According to HSE, the (110) surface of HfCrRuAl in F-43m (15.4 Å film) has a magnetization M of 0.75 Bohr magnetons per atom. According to DFT-LDA, an ordered Rb₀.₂K₀.₈F(100) slab in C2/m (11.0 Å slab) has a valence band maximum below the vacuum level of 5.47 eV.